Simulation summary

Li₅PS (P6₃/mmc) / r²SCAN+rVV10 / ρ 1.55 g/cm3 / ΔE vs. competing phases 19 meV/atom / cohesive energy per atom 3.19 eV per atom
IrY₄ (P4/nbm) / PBE / ρ 6.14 g/cm3 / ΔE vs. competing phases 170 meV/atom / cohesive energy per atom 5.10 eV per atom / density of states at the Fermi energy 1.66 per eV per atom
CoB2O4 (I-4) / r²SCAN+U / ρ 4.09 g/cm3
AgLaOTe (P4/nmm) / r²SCAN+rVV10 / ρ 7.38 g/cm3 / ΔE vs. competing phases -14 meV/atom / cohesive energy per atom 5.32 eV per atom
FeTlCs₂F₆ (Fm3̄m) / r²SCAN+U / ρ 5.41 g/cm3 / ΔE vs. competing phases -18 meV/atom
Ni5Be3 (P4/mmm) / r2SCAN / ρ 7.32 g/cm3 / ΔE vs. competing phases 21 meV/atom / cohesive energy per atom 4.66 eV per atom / density of states at the Fermi energy 0.52 per eV per atom
PtHgRb₂F₆ (Fm3̄m) / r2SCAN / ρ 5.51 g/cm3 / ΔE vs. competing phases 133 meV/atom / cohesive energy per atom 3.33 eV per atom
Na2Au2Ge (Fdd2) / r2SCAN / ρ 7.52 g/cm3 / cohesive energy per atom 2.92 eV per atom / density of states at the Fermi energy 0.04 per eV per atom
SnAs₂Te₄ (R3̄m) / r²SCAN+rVV10 / ρ 6.35 g/cm3 / cohesive energy per atom 2.86 eV per atom
BaGeB2O6 (P1) / r2SCAN / ρ 4.81 g/cm3 / ΔE vs. competing phases 51 meV/atom / cohesive energy per atom 6.08 eV per atom
Th2Te (P4/nmm) / r²SCAN+rVV10 / ρ 10.78 g/cm3 / cohesive energy per atom 5.74 eV per atom / density of states at the Fermi energy 1.209 per eV per atom
potassium hexafluorocobaltate(III) (K₃CoF₆) (P1̄) / r²SCAN+U / ρ 3.02 g/cm3 / ΔE vs. competing phases -11 meV/atom; vs observed: K3CoF6 (phase not stated): density 3.11 g/cm³
AuAgBr₂Cl₂ (P2₁/c) / rev-vdW-DF2 / ρ 5.73 g/cm3
ScCuSrTe₂Se (Cmcm) / r2SCAN / ρ 5.65 g/cm3 / ΔE vs. competing phases 18 meV/atom / cohesive energy per atom 4.22 eV per atom
dysprosium chromate zircon / PBE / ρ 5.73 g/cm3 / ΔE vs. competing phases -43 meV/atom / density of states at the Fermi energy 0.76 per eV per atom
OsMnCa₂O₆ (P2₁/c) / r²SCAN+U / ρ 6.15 g/cm3 / ΔE vs. competing phases -35 meV/atom
TaHfLuO₆ (P2/c) / r2SCAN / ρ 9.41 g/cm3
ullmannite nickel antimony sulfide / PBE / ρ 6.67 g/cm3 / ΔE vs. competing phases -20 meV/atom / cohesive energy per atom 3.82 eV per atom / density of states at the Fermi energy 0.449 per eV per atom; vs observed: density 6.65 g/cm³ (ullmannite, specific gravity of mineral)
SnAuMgLi (F4̄3m) / r2SCAN / ρ 7.92 g/cm3 / ΔE vs. competing phases 71 meV/atom / cohesive energy per atom 2.91 eV per atom / density of states at the Fermi energy 0.13 per eV per atom
Ir₃CeB₂ (P6/mmm) / r2SCAN / ρ 15.04 g/cm3 / cohesive energy per atom 7.04 eV per atom / density of states at the Fermi energy 0.36 per eV per atom
ScMnO₃ (Pnma) / r²SCAN+U / ρ 4.77 g/cm3 / ΔE vs. competing phases 65 meV/atom; vs observed: ScMnO3 (P63cm): density 4350 kg/m³, or 4.35 g/cm³
La₂O₂Cl (P3̄m1) / r²SCAN+rVV10 / ρ 5.58 g/cm3 / ΔE vs. competing phases 72 meV/atom / cohesive energy per atom 6.42 eV per atom / density of states at the Fermi energy 0.10 per eV per atom
Pt₃La₂ (P4/mbm) / r2SCAN / ρ 12.43 g/cm3 / ΔE vs. competing phases 86 meV/atom / cohesive energy per atom 6.11 eV per atom / density of states at the Fermi energy 0.46 per eV per atom
Cu₃BaP₃ (Pm3̄n) / r2SCAN / ρ 5.30 g/cm3 / ΔE vs. competing phases 68 meV/atom / cohesive energy per atom 3.88 eV per atom / density of states at the Fermi energy 0.45 per eV per atom